Computed values

strontium vanadium tungsten oxide Sr₂VWO₆ (Fm-3m, cubic) | r2SCAN+U | electron DOS mass mde: 1.9 m_e | electron effective density of states (Nc) at 300 K: 6.6e+19 per cm³ | energy distance to the next-lowest conduction band with the same spin orientation: 0.50 eV | hole effective mass mp*: 2.4 m_e | DOS effective mass m*_DOS (holes): 4.3 m_e | effective DOS Nv (T = 300 K): 2.2e+20 per cm³
LaCuHf2N4 (Cmcm) | r2SCAN | electron DOS mass mde: 2.0 m_e | electron effective density of states (Nc) at 300 K: 6.9e+19 per cm³ | gap to the next-higher conduction band: 0.00 eV | hole effective mass mp*: 0.81 m_e | DOS effective mass m*_DOS (holes): 0.99 m_e | effective DOS Nv (T = 300 K): 2.5e+19 per cm³